Relaxed structures from a DFT study of As on Si's site at the Si core of the Frank partial of vacancy type in SiC (P63mc)

They can include metastable forms and reference structures, such as a clean host or a free molecule. Learned potentials proposed many of the starting structures, and made any amorphous part.

The defect in the dipole's cell (AsC360Si359, charge -1), relaxed in r2SCAN:
720
Lattice="15.9459 -19.0004 0.0069 16.0182 19.0004 0.1043 0 0 12.3107" pbc="T T T"
Si 21.266 -10.884 0.045
C 15.937 -9.072 0.031
Si 19.475 -8.433 0.047
C 14.197 -6.486 0.047
C 21.253 -8.997 0.052
Si 24.8 -8.039 0.067
C 19.481 -6.547 0.065
Si 15.983 -5.928 0.062
Si 21.236 -5.863 0.069
C 16.03 -4.058 0.091
C 21.251 -4.001 0.082
C 10.709 -3.707 0.063
Si 17.795 -3.435 0.093
Si 12.549 -3.335 0.094
C 17.869 -1.564 0.119
Si 16.131 -0.933 0.136
Si 21.342 -0.906 0.101
C 21.195 0.914 0.133
Si 19.496 1.548 0.134
C 8.987 2.865 0.116
C 14.289 3.411 0.147
C 19.483 3.422 0.119
Si 10.732 3.746 0.146
Si 21.247 3.981 0.105
Si 16.03 4.056 0.132
C 10.689 5.605 0.111
Si 7.119 5.747 0.066
C 21.276 5.848 0.095
C 16.01 5.931 0.111
Si 12.459 6.376 0.111
Si 17.773 6.569 0.102
C 7.129 7.654 0.065
C 12.469 8.254 0.094
C 17.769 8.463 0.087
Si 10.661 8.683 0.087
Si 15.993 9.078 0.088
C 10.664 10.563 0.07
C 12.689 -1.51 0.17
Si 10.979 -0.869 0.224
C 16.112 0.931 0.159
Si 14.382 1.551 0.186
C 11.039 0.919 0.281
Si 9.22 1.024 0.391
Si 6.355 0.23 1.225
C 7.998 -3.318 1.409
Si 4.457 -2.306 1.427
C 4.493 -0.357 1.354
Si 0.792 0.324 1.447
C 16.787 -16.752 1.486
C 18.621 -14.2 1.526
C 13.24 -14.033 1.518
Si 15.036 -13.486 1.524
C 15.047 -11.567 1.548
C 9.735 -11.096 1.528
Si 13.29 -10.819 1.542
C 7.947 -8.387 1.508
Si 11.515 -8.146 1.542
C 6.166 -5.675 1.482
Si 7.971 -5.225 1.466
C 2.629 -2.902 1.458
C 25.307 0.446 1.524
C 6.349 2.285 1.482
Si 2.666 2.878 1.479
Si 20.408 -13.518 1.551
C 20.404 -11.588 1.576
Si 18.61 -10.995 1.564
C 18.6 -9.096 1.58
C 13.268 -8.927 1.557
C 23.926 -8.748 1.604
Si 16.832 -8.455 1.576
Si 22.119 -8.304 1.596
C 16.845 -6.566 1.598
C 22.118 -6.438 1.606
C 11.52 -6.263 1.557
Si 18.612 -5.934 1.606
Si 13.34 -5.83 1.588
Si 23.866 -5.709 1.605
C 18.647 -4.063 1.627
C 13.398 -3.981 1.629
C 23.844 -3.892 1.606
Si 15.183 -3.416 1.635
Si 20.399 -3.4 1.626
Si 9.817 -3.011 1.606
Si 25.495 -2.971 1.602
C 29.113 -2.933 1.594
C 20.491 -1.542 1.647
Si 24.223 -1.1 1.581
C 30.903 -0.306 1.573
Si 27.207 0.532 1.581
Si 22.158 1.49 1.621
C 27.378 2.526 1.601
Si 29.194 3.028 1.602
Si 8.037 3.308 1.63
C 22.099 3.354 1.641
Si 23.882 3.801 1.593
C 8.03 5.218 1.617
C 23.938 5.65 1.615
C 18.642 5.93 1.643
Si 25.76 6.004 1.621
Si 9.778 6.098 1.643
Si 15.127 6.536 1.647
Si 20.42 6.501 1.634
C 9.798 7.982 1.627
Si 7.983 8.375 1.607
C 15.124 8.423 1.63
C 20.419 8.388 1.622
Si 23.996 8.721 1.618
Si 13.33 8.943 1.629
Si 18.658 9.074 1.623
C 13.32 10.842 1.613
C 18.643 10.975 1.609
Si 11.511 11.302 1.608
Si 22.204 11.413 1.606
Si 16.86 11.632 1.609
C 11.497 13.216 1.6
C 16.843 13.555 1.595
Si 13.218 14.091 1.597
Si 18.64 14.173 1.586
Si 14.974 16.756 1.579
C 15.275 -1.553 1.675
Si 13.549 -0.914 1.706
Si 18.732 -0.934 1.658
C 13.561 0.927 1.736
C 18.679 0.928 1.687
Si 16.951 1.561 1.694
C 11.677 3.322 1.696
C 16.892 3.439 1.672
Si 13.409 3.99 1.683
Si 18.643 4.052 1.66
C 13.371 5.842 1.654
C 9.948 -1.179 1.793
Si 11.824 1.507 1.794
C 8.762 -0.069 2.04
C 7.282 -0.561 2.61
Si 7.181 -2.511 2.903
Si 3.567 0.305 2.929
C 14.051 -16.689 3.032
Si 15.878 -16.097 3.032
Si 8.848 -7.85 3.046
C 8.833 -5.95 3.023
Si 5.313 -4.949 3.014
C 5.346 -3.004 2.975
C 1.723 -0.324 2.973
C 3.589 2.238 3.008
Si 5.405 2.908 3.03
C 15.919 -14.17 3.059
Si 17.716 -13.555 3.069
Si 12.392 -13.289 3.06
C 17.721 -11.635 3.097
C 12.391 -11.376 3.079
Si 15.946 -10.967 3.092
Si 21.266 -10.884 3.123
Si 10.641 -10.567 3.069
C 15.938 -9.072 3.109
C 21.254 -8.997 3.13
C 10.603 -8.675 3.076
Si 14.18 -8.364 3.102
Si 19.475 -8.433 3.125
Si 24.8 -8.038 3.145
C 14.197 -6.486 3.125
C 19.482 -6.546 3.142
C 24.801 -6.169 3.145
Si 15.983 -5.927 3.139
Si 21.238 -5.862 3.147
Si 10.662 -5.571 3.096
Si 26.522 -5.261 3.145
C 10.709 -3.707 3.141
Si 22.997 -3.314 3.148
C 26.495 -3.332 3.143
Si 28.165 -2.328 3.134
C 23.171 -1.423 3.145
C 28.094 -0.268 3.117
Si 29.974 0.355 3.118
As 24.409 1.251 3.093
C 24.738 3.143 3.139
Si 26.572 3.338 3.143
C 5.385 4.871 3.082
Si 7.119 5.747 3.144
C 7.129 7.654 3.143
C 10.664 10.564 3.148
C 21.305 10.845 3.147
Si 14.175 11.554 3.149
Si 19.54 11.585 3.145
C 14.149 13.494 3.138
C 19.529 13.506 3.128
Si 15.93 14.188 3.132
C 15.906 16.117 3.117
Si 17.729 16.751 3.1
C 16.031 -4.058 3.169
C 21.256 -3.998 3.16
Si 17.797 -3.435 3.17
Si 12.549 -3.335 3.171
C 17.872 -1.564 3.196
C 12.688 -1.51 3.248
Si 16.133 -0.934 3.212
Si 21.369 -0.9 3.183
C 16.117 0.93 3.235
C 21.297 0.927 3.226
Si 19.555 1.545 3.217
C 8.987 2.865 3.194
C 14.291 3.411 3.224
C 19.497 3.419 3.197
Si 10.732 3.746 3.224
Si 21.26 3.97 3.186
Si 16.032 4.056 3.209
C 26.616 5.261 3.159
C 10.688 5.605 3.189
C 21.282 5.841 3.173
C 16.01 5.93 3.188
Si 23.079 6.327 3.156
Si 12.458 6.376 3.189
Si 17.773 6.568 3.179
C 23.079 8.204 3.157
C 12.469 8.254 3.172
C 17.769 8.462 3.164
Si 10.661 8.683 3.164
Si 21.324 8.952 3.158
Si 15.993 9.078 3.165
C 15.975 10.981 3.151
Si 10.978 -0.869 3.302
Si 14.385 1.55 3.263
C 11.038 0.919 3.359
Si 9.22 1.023 3.469
Si 6.355 0.23 4.303
C 4.493 -0.357 4.432
Si 7.971 -5.225 4.544
C 7.998 -3.318 4.487
C 2.63 -2.902 4.535
Si 4.457 -2.306 4.504
Si 0.793 0.324 4.526
C 16.788 -16.752 4.564
C 18.621 -14.199 4.604
C 13.242 -14.032 4.596
Si 15.037 -13.485 4.603
Si 20.408 -13.518 4.629
C 15.047 -11.566 4.626
C 9.735 -11.094 4.606
Si 18.61 -10.995 4.642
Si 13.29 -10.818 4.622
C 13.268 -8.926 4.636
C 7.947 -8.386 4.585
Si 11.515 -8.146 4.621
C 11.52 -6.263 4.635
C 6.166 -5.675 4.56
C 6.349 2.285 4.559
Si 2.666 2.878 4.557
C 20.404 -11.588 4.653
C 18.6 -9.096 4.658
C 23.926 -8.747 4.682
Si 16.832 -8.455 4.654
Si 22.119 -8.304 4.673
C 16.845 -6.566 4.676
C 22.118 -6.438 4.684
Si 18.612 -5.934 4.683
Si 13.34 -5.83 4.666
Si 23.867 -5.71 4.685
C 18.649 -4.062 4.704
C 13.398 -3.982 4.706
C 23.845 -3.893 4.688
Si 15.183 -3.416 4.712
Si 20.401 -3.398 4.703
Si 9.817 -3.011 4.683
Si 25.499 -2.976 4.688
C 29.115 -2.934 4.673
C 20.496 -1.539 4.721
Si 24.235 -1.104 4.687
Si 18.737 -0.934 4.733
C 30.906 -0.305 4.654
C 25.344 0.432 4.652
Si 27.23 0.531 4.653
C 27.383 2.528 4.678
Si 29.198 3.03 4.681
Si 8.037 3.308 4.708
C 22.109 3.35 4.731
C 16.896 3.439 4.747
Si 23.889 3.808 4.7
Si 18.647 4.05 4.735
C 8.03 5.219 4.695
C 23.941 5.653 4.692
C 13.371 5.842 4.731
C 18.643 5.929 4.719
Si 25.763 6.006 4.699
Si 9.778 6.098 4.72
Si 15.127 6.536 4.724
Si 20.421 6.499 4.71
C 9.798 7.982 4.705
Si 7.983 8.376 4.684
C 15.124 8.423 4.707
C 20.42 8.387 4.698
Si 23.996 8.722 4.697
Si 13.33 8.943 4.707
Si 18.658 9.074 4.7
C 13.32 10.842 4.691
C 18.643 10.975 4.687
Si 11.511 11.302 4.686
Si 22.204 11.413 4.684
Si 16.86 11.632 4.687
C 11.497 13.217 4.678
C 16.843 13.555 4.673
Si 13.218 14.09 4.675
Si 18.64 14.173 4.663
Si 14.976 16.756 4.657
C 15.274 -1.553 4.75
Si 13.549 -0.915 4.783
C 13.561 0.927 4.811
C 18.696 0.928 4.756
Si 22.193 1.491 4.828
Si 16.96 1.561 4.765
C 11.677 3.322 4.773
Si 13.409 3.99 4.759
C 9.948 -1.179 4.871
Si 11.824 1.507 4.871
C 8.761 -0.07 5.118
C 7.282 -0.561 5.688
Si 7.181 -2.511 5.981
Si 3.567 0.305 6.007
C 14.05 -16.69 6.111
Si 15.877 -16.097 6.11
C 15.919 -14.171 6.137
Si 17.716 -13.555 6.147
Si 12.387 -13.295 6.138
Si 10.64 -10.568 6.148
Si 8.848 -7.85 6.124
C 8.833 -5.95 6.101
Si 5.313 -4.949 6.092
C 5.346 -3.004 6.053
C 1.723 -0.325 6.053
Si 24.477 1.265 6.114
C 3.589 2.237 6.087
Si 5.405 2.908 6.108
C 17.721 -11.636 6.174
C 12.389 -11.38 6.156
Si 15.946 -10.968 6.17
Si 21.266 -10.884 6.201
C 15.938 -9.072 6.187
C 21.253 -8.997 6.207
C 10.602 -8.675 6.154
Si 14.18 -8.364 6.181
Si 19.475 -8.433 6.203
Si 24.8 -8.039 6.223
C 14.197 -6.486 6.203
C 19.482 -6.547 6.22
C 24.802 -6.17 6.224
Si 15.983 -5.928 6.217
Si 21.237 -5.863 6.225
Si 10.662 -5.571 6.174
Si 26.523 -5.262 6.226
C 16.031 -4.058 6.246
C 21.253 -4 6.239
C 10.709 -3.707 6.218
Si 17.796 -3.435 6.246
Si 12.549 -3.335 6.249
Si 22.992 -3.315 6.229
C 26.497 -3.335 6.225
Si 28.165 -2.329 6.212
C 23.153 -1.425 6.225
C 28.089 -0.269 6.197
Si 29.971 0.355 6.198
C 24.714 3.099 6.22
Si 26.551 3.325 6.225
C 5.385 4.871 6.16
C 26.61 5.252 6.235
Si 7.119 5.747 6.221
C 21.28 5.844 6.25
Si 23.078 6.326 6.236
C 7.129 7.654 6.221
C 23.079 8.204 6.235
C 12.469 8.254 6.249
C 17.769 8.462 6.241
Si 10.661 8.683 6.242
Si 21.323 8.952 6.235
Si 15.993 9.078 6.243
C 10.664 10.564 6.226
C 21.305 10.845 6.225
C 15.975 10.981 6.228
Si 14.175 11.553 6.227
Si 19.54 11.584 6.223
C 14.149 13.494 6.216
C 19.529 13.506 6.205
Si 15.93 14.188 6.21
C 15.906 16.117 6.196
Si 17.729 16.751 6.179
C 17.871 -1.564 6.27
C 12.688 -1.51 6.324
Si 16.132 -0.934 6.287
Si 21.354 -0.907 6.27
C 16.117 0.931 6.306
C 21.254 0.917 6.339
Si 19.53 1.546 6.306
Si 14.385 1.55 6.336
C 8.987 2.865 6.271
C 14.291 3.411 6.3
C 19.492 3.42 6.276
Si 10.732 3.747 6.301
Si 21.256 3.975 6.269
Si 16.032 4.056 6.284
C 10.688 5.605 6.266
C 16.01 5.93 6.264
Si 12.458 6.376 6.266
Si 17.773 6.568 6.256
Si 10.978 -0.869 6.379
C 11.038 0.919 6.435
Si 9.219 1.023 6.546
Si 6.355 0.23 7.381
C 4.494 -0.357 7.51
C 16.787 -16.753 7.643
C 6.166 -5.675 7.637
Si 7.971 -5.225 7.622
C 7.998 -3.318 7.564
C 2.63 -2.902 7.613
Si 4.458 -2.307 7.582
Si 0.791 0.323 7.605
C 6.35 2.285 7.637
Si 2.666 2.878 7.635
C 18.621 -14.2 7.682
C 13.238 -14.036 7.673
Si 15.034 -13.488 7.68
Si 20.408 -13.518 7.706
C 15.045 -11.568 7.704
C 20.404 -11.588 7.731
C 9.733 -11.098 7.683
Si 18.61 -10.995 7.72
Si 13.288 -10.821 7.699
C 18.6 -9.096 7.736
C 13.268 -8.928 7.713
Si 16.831 -8.455 7.732
C 7.946 -8.387 7.663
Si 11.515 -8.146 7.699
C 11.52 -6.264 7.713
Si 13.34 -5.83 7.744
C 30.901 -0.306 7.734
C 25.269 0.462 7.681
Si 27.187 0.527 7.723
Si 18.64 14.173 7.741
Si 14.973 16.756 7.736
C 23.926 -8.748 7.76
Si 22.119 -8.305 7.751
C 16.844 -6.567 7.753
C 22.118 -6.438 7.762
Si 18.611 -5.935 7.761
Si 23.867 -5.709 7.763
C 18.645 -4.064 7.782
C 13.397 -3.982 7.783
C 23.844 -3.892 7.766
Si 15.182 -3.416 7.789
Si 20.396 -3.402 7.781
Si 9.817 -3.011 7.761
Si 25.493 -2.966 7.764
C 29.113 -2.933 7.752
C 15.274 -1.553 7.826
C 20.483 -1.546 7.802
Si 24.22 -1.089 7.752
Si 18.727 -0.934 7.812
C 18.669 0.928 7.836
Si 16.944 1.562 7.843
C 27.372 2.521 7.756
Si 29.189 3.025 7.759
Si 8.037 3.308 7.785
C 16.89 3.44 7.824
C 22.092 3.355 7.812
Si 23.881 3.788 7.767
Si 13.408 3.99 7.836
Si 18.641 4.053 7.813
C 8.03 5.218 7.772
C 23.936 5.643 7.768
C 13.371 5.842 7.808
C 18.641 5.931 7.796
Si 25.756 6 7.777
Si 9.778 6.098 7.798
Si 15.127 6.536 7.801
Si 20.418 6.502 7.787
C 9.799 7.981 7.783
Si 7.984 8.375 7.762
C 15.124 8.423 7.785
C 20.419 8.388 7.775
Si 23.996 8.72 7.775
Si 13.33 8.942 7.785
Si 18.657 9.074 7.777
C 13.32 10.842 7.769
C 18.643 10.975 7.764
Si 11.511 11.301 7.764
Si 22.204 11.413 7.762
Si 16.859 11.632 7.764
C 11.497 13.215 7.758
C 16.843 13.555 7.75
Si 13.218 14.091 7.754
C 9.948 -1.179 7.949
Si 13.548 -0.914 7.859
C 13.56 0.927 7.886
Si 11.823 1.507 7.947
Si 22.158 1.497 7.917
C 11.676 3.322 7.85
C 8.762 -0.07 8.196
C 7.282 -0.561 8.766
C 5.347 -3.004 9.131
Si 7.181 -2.511 9.059
C 1.722 -0.325 9.13
Si 3.566 0.305 9.085
C 14.044 -16.691 9.188
Si 15.874 -16.099 9.188
C 15.917 -14.172 9.214
Si 17.715 -13.556 9.225
Si 12.382 -13.299 9.216
C 12.387 -11.383 9.234
Si 15.945 -10.969 9.247
Si 10.638 -10.571 9.225
C 10.602 -8.677 9.232
Si 8.848 -7.851 9.202
C 8.833 -5.95 9.178
Si 5.314 -4.949 9.169
Si 24.437 1.263 9.2
C 3.589 2.237 9.164
Si 5.405 2.908 9.186
C 5.385 4.871 9.238
C 17.72 -11.636 9.252
Si 21.266 -10.884 9.278
C 15.937 -9.073 9.265
C 21.253 -8.997 9.285
Si 14.18 -8.365 9.258
Si 19.475 -8.433 9.28
Si 24.8 -8.039 9.301
C 14.196 -6.487 9.28
C 19.481 -6.547 9.298
C 24.801 -6.171 9.301
Si 15.982 -5.928 9.295
Si 21.237 -5.864 9.302
Si 10.662 -5.571 9.251
Si 26.52 -5.261 9.302
C 16.029 -4.059 9.324
C 21.251 -4.001 9.316
C 10.709 -3.707 9.296
Si 17.793 -3.436 9.324
Si 12.549 -3.335 9.327
Si 22.989 -3.311 9.304
C 26.492 -3.334 9.301
Si 28.156 -2.328 9.289
C 17.865 -1.565 9.348
C 23.145 -1.419 9.298
Si 21.344 -0.906 9.344
C 28.061 -0.27 9.272
Si 29.956 0.355 9.274
C 8.987 2.865 9.349
C 24.699 3.093 9.296
Si 26.539 3.317 9.301
Si 21.245 3.982 9.346
C 26.604 5.246 9.313
C 10.689 5.605 9.344
Si 7.119 5.747 9.299
C 21.275 5.849 9.327
C 16.009 5.931 9.342
Si 23.077 6.321 9.312
Si 12.459 6.375 9.344
Si 17.772 6.57 9.334
C 7.129 7.654 9.298
C 23.078 8.201 9.312
C 12.469 8.254 9.327
C 17.769 8.463 9.319
Si 10.661 8.683 9.32
Si 21.323 8.951 9.313
Si 15.993 9.078 9.321
C 10.664 10.563 9.304
C 21.305 10.845 9.302
C 15.975 10.981 9.306
Si 14.175 11.553 9.305
Si 19.54 11.584 9.3
C 14.149 13.494 9.293
C 19.53 13.506 9.283
Si 15.929 14.188 9.288
C 15.906 16.117 9.274
Si 17.729 16.75 9.256
C 12.69 -1.509 9.403
Si 16.128 -0.933 9.366
C 16.106 0.931 9.384
C 21.213 0.916 9.405
Si 19.504 1.549 9.38
Si 14.378 1.551 9.414
C 14.288 3.411 9.378
C 19.482 3.423 9.353
Si 10.732 3.746 9.379
Si 16.029 4.057 9.362
Si 10.979 -0.869 9.457
C 11.039 0.919 9.513
Si 9.22 1.024 9.624
Si 6.355 0.23 10.459
C 7.999 -3.318 10.642
C 4.494 -0.358 10.588
C 16.786 -16.753 10.719
C 7.946 -8.388 10.741
C 6.166 -5.675 10.715
Si 7.971 -5.225 10.699
C 2.63 -2.902 10.691
Si 4.458 -2.307 10.66
Si 0.789 0.323 10.681
C 6.35 2.285 10.715
Si 2.665 2.877 10.712
C 18.621 -14.2 10.759
C 13.236 -14.037 10.751
Si 15.033 -13.488 10.757
Si 20.408 -13.518 10.784
C 15.045 -11.569 10.781
C 20.403 -11.588 10.809
C 9.733 -11.1 10.761
Si 18.61 -10.996 10.797
Si 13.288 -10.822 10.776
C 18.599 -9.096 10.813
C 13.268 -8.929 10.79
C 23.926 -8.748 10.837
Si 16.831 -8.456 10.809
Si 22.119 -8.305 10.829
Si 11.515 -8.147 10.776
C 16.844 -6.567 10.831
C 22.118 -6.439 10.84
C 11.52 -6.264 10.79
Si 18.61 -5.936 10.839
Si 13.34 -5.83 10.821
Si 23.866 -5.708 10.839
C 23.843 -3.892 10.841
Si 9.817 -3.011 10.838
Si 25.488 -2.962 10.84
C 29.111 -2.933 10.828
Si 24.212 -1.082 10.827
C 30.896 -0.306 10.808
C 25.25 0.471 10.781
Si 27.171 0.527 10.811
C 27.369 2.519 10.834
Si 29.186 3.024 10.836
Si 23.874 3.783 10.843
C 23.933 5.64 10.847
Si 7.984 8.375 10.84
C 13.32 10.842 10.846
C 18.643 10.975 10.842
Si 11.511 11.301 10.841
Si 22.204 11.413 10.839
Si 16.859 11.633 10.842
C 11.497 13.215 10.833
C 16.843 13.555 10.828
Si 13.217 14.091 10.83
Si 18.64 14.172 10.819
Si 14.972 16.756 10.812
C 18.643 -4.065 10.859
C 13.397 -3.981 10.861
Si 15.183 -3.416 10.868
Si 20.394 -3.404 10.858
C 15.274 -1.552 10.907
C 20.478 -1.549 10.876
Si 13.548 -0.914 10.939
Si 18.722 -0.934 10.888
C 18.652 0.927 10.91
Si 22.145 1.492 10.941
Si 16.934 1.562 10.92
Si 8.038 3.308 10.863
C 11.676 3.322 10.929
C 16.887 3.44 10.903
C 22.084 3.358 10.881
Si 13.408 3.99 10.915
Si 18.637 4.055 10.891
C 8.03 5.218 10.85
C 13.371 5.842 10.887
C 18.639 5.933 10.875
Si 25.754 5.997 10.855
Si 9.778 6.098 10.876
Si 15.127 6.536 10.88
Si 20.417 6.504 10.866
C 9.799 7.981 10.861
C 15.124 8.423 10.863
C 20.418 8.389 10.854
Si 23.995 8.72 10.851
Si 13.331 8.942 10.862
Si 18.657 9.075 10.855
C 9.949 -1.179 11.026
C 13.56 0.928 10.968
Si 11.824 1.507 11.027
C 8.762 -0.069 11.273
C 7.282 -0.561 11.843
Si 7.181 -2.511 12.136
Si 5.314 -4.949 12.247
C 5.347 -3.004 12.208
C 1.722 -0.325 12.206
Si 3.566 0.305 12.161
C 3.589 2.237 12.241
C 14.046 -16.691 12.265
Si 15.875 -16.098 12.264
C 15.918 -14.172 12.291
Si 17.715 -13.556 12.302
Si 12.384 -13.298 12.293
C 17.72 -11.636 12.329
C 12.388 -11.381 12.312
Si 15.945 -10.968 12.324
Si 10.639 -10.57 12.302
C 10.602 -8.676 12.309
Si 14.18 -8.364 12.335
Si 8.848 -7.85 12.279
C 8.833 -5.95 12.256
Si 10.662 -5.571 12.329
Si 24.405 1.267 12.319
Si 5.405 2.908 12.263
C 5.385 4.871 12.315
Si 17.728 16.75 12.333
C 24.801 -6.17 12.377
Si 26.521 -5.261 12.377
Si 22.988 -3.313 12.378
C 26.494 -3.335 12.374
Si 28.159 -2.328 12.366
C 23.144 -1.422 12.372
C 28.07 -0.27 12.351
Si 29.961 0.355 12.35
C 24.705 3.098 12.371
Si 26.54 3.318 12.375
C 26.607 5.248 12.391
Si 23.077 6.324 12.387
C 23.078 8.203 12.389
Si 21.323 8.952 12.391
C 21.305 10.845 12.38
C 15.975 10.981 12.384
Si 14.175 11.554 12.382
Si 19.54 11.584 12.378
C 14.149 13.494 12.37
C 19.53 13.506 12.361
Si 15.929 14.188 12.365
C 15.906 16.117 12.35
